We ran DFT (r2SCAN) on TiFeLa2S6 in Fm-3m, No. 225 and found that its ΔEf is -1.58 eV/atom.